Simulation summary

r2SCAN+D3(BJ) run on orthorhombic LuCuOS (Cmme, no. 67) finished: direction-averaged hole mass mh (harmonic mean) = 0.479 m_0